[rev-vdW-DF2] ScLuS2Br2 (Pmm2), sheet, thickness 1 layer (remark: doubtful): CBM depth below vacuum = 4.64 eV
[DFT-LDA] gold gallium selenide AuGaSe2 (P4_2/m), (1 0 1) face, 13.2 Å thick film: CBM depth below vacuum = 4.14 eV
[HSE03] ilmenite-type sodium manganese trichloride(10-11), 10.8 Å thick film: CBM depth below vacuum = 2.17 eV
[WC] calcium bismuth fluoride CaBi2F8 (I4/mmm), (1 0 1) face, 10.0 Å thick film: CBM depth below vacuum = 3.48 eV
[r2SCAN+D3(BJ)] Ge3Si2C(1 0 0) (I-4m2), H-terminated 7.4 Å slab: CBM depth below vacuum = 3.58 eV
[r2SCAN+D3(BJ)] MgCu2GeSe4 (I-42m), (100) surface, 11.4 Å film: CBM depth below vacuum = 5.16 eV
[optPBE-vdW] MnGe4Se5(1 1 0) (I4), 12.3 Å thick film: CBM depth below vacuum = 3.94 eV
[SCAN+rVV10] chalcopyrite SnCdSb2(1 1 0), 4.6 Å thick film: CBM depth below vacuum = 4.37 eV
[HSE06 hybrid DFT] rutile vanadium(IV) oxide(1 0 1) (P4_2/mnm), 4.8 Å thick film (remark: doubtful: the cells may be in different spin or electronic states, so their differences needn't come from the stated change): CBM depth below vacuum = 4.84 eV
[N12] strontium copper selenide SrCu2Se2 (P-3m1), (11-20) face, 6.2 Å thick film: CBM depth below vacuum = 2.50 eV
[DFT (PBEsol)] ordered AgGaS0.5Se1.5(1 0 0) (C2), 10.9 Å thick film: CBM depth below vacuum = 4.76 eV
[r2SCAN+D3(BJ)] indium gallium selenide InGaSe3 (P2_1/m), sheet, 3-layer (remark: doubtful): CBM depth below vacuum = 4.17 eV
[HSE06 hybrid DFT] ordered Ga0.2Al0.8As0.8Sb0.2(1 0 0) (I-4m2), 6.1 Å thick film: CBM depth below vacuum = 4.81 eV
[r2SCAN+D3(BJ)-ATM] ordered Ga0.4Al0.6N(1 0 0) (C2/m), 9.8 Å thick film: CBM depth below vacuum = 2.51 eV
[r2SCAN meta-GGA] Mg2CdHgSe4 (P3m1), (11-20) surface, 4.3 Å film: CBM depth below vacuum = 3.58 eV
[DFT (PBEsol)] CrLiGe2O6(0 1 0) (C2/c), 8.5 Å thick film: CBM depth below vacuum = 4.25 eV
[DFT (PBEsol)] barium copper arsenide BaCuAs (P2_13), (0 0 1) face, 16.5 Å thick film: CBM depth below vacuum = 2.19 eV
[rVV10] RhSbS3 (P21/m), sheet, 3 layers: CBM depth below vacuum = 5.11 eV
[TPSS] strontium ruthenium hydride Sr2RuH6 (Fm-3m), (1 1 0) face, 8.0 Å thick film: CBM depth below vacuum = 1.89 eV
[DFT (PBEsol)] copper indium disulfide(0 1 0) (Pna2_1), 7.7 Å thick film: CBM depth below vacuum = 4.42 eV [experiment: CuInS2 (chalcopyrite, I-42d): electron affinity = 4.04 eV]
[r2SCAN+D3(BJ)] lithium tin bromide LiSnBr3, V_Li× center in a sheet, 20-atom host supercell (remark: doubtful): CBM depth below vacuum = 5.93 eV
[DFT-LDA] SnMgSi2O6, V_O× center (next to 1 Mg and 2 Si) in a sheet, 30-atom host supercell (remark: doubtful): CBM depth below vacuum = 1.35 eV
[r2SCAN meta-GGA] Cs2ReFBr5 (I4mm), (100) surface, 3.7 Å film (remark: not the ground state): CBM depth below vacuum = 3.80 eV
[DFT (PBEsol)] GaBN2(11-20) (P3m1), 7.2 Å thick film: CBM depth below vacuum = 3.18 eV
[HSE06 hybrid DFT] MgCd4Se2Te3 (Cm), (010) surface, 8.9 Å film: CBM depth below vacuum = 3.70 eV
[vdW-DF-cx] barium fluorotitanate(11-20) (R-3m), 11.1 Å thick film: CBM depth below vacuum = 4.39 eV
[optB86b-vdW] Sn3S4Se2, V_Sn× center in a sheet, 36-atom host supercell (remark: doubtful): CBM depth below vacuum = 5.22 eV
[DFT (PBEsol)] BeCd2SeTe2 (I-4m2), (100) surface, 10.6 Å film: CBM depth below vacuum = 3.84 eV
[DFT (PBEsol)] cadmium zinc tungsten oxide Cd2ZnWO6 (P2_1/c), (0 1 0) face, 8.2 Å thick film: CBM depth below vacuum = 4.20 eV
[DFT (PBEsol)] CuZrF6 (C2/m), (001) surface, 8.3 Å film: CBM depth below vacuum = 7.94 eV
[DFT (PBEsol)] rubidium uranium gold telluride RbUAuTe3 (Cmcm), (1 1 0) face, 12.5 Å thick film: CBM depth below vacuum = 4.15 eV
[r2SCAN meta-GGA] ordered In0.6Al0.4Sb(1 0 0) (Imm2), 9.0 Å thick film: CBM depth below vacuum = 3.88 eV